DFT results

formula, space group, functional, formation energy [eV atom⁻¹]
SrAs, "P-62m, No. 189", r2SCAN, -1.29
RaB2O4, "R-3c, No. 167", r2SCAN+rVV10, -2.88
ZnGa14GeN16, "P-4m2, No. 115", r2SCANh, -0.59
K2SrTaO4F, "Cmcm, No. 63", r2SCAN, -2.94
MgTi2N3, "P6_3/mcm, No. 193", r2SCAN, -1.59
Li2Hg3Cd6SnTe4Se8, P222, r2SCAN+rVV10, -0.59
ThCuPO, P4/nmm, r2SCAN, -2.18
CsSc3Zr2N6, "P-3m1, No. 164", PBEsol, -1.69